{"formula": "NbGeSb", "sg": "P4/nmm", "case": "temperature: 1200", "xc": "PET-MAD corrected by r2SCAN", "maximum minus minimum axial CTE (300–1200 K, MD with a DFT-corrected MLIP) [10⁻⁶/K]": 0.2}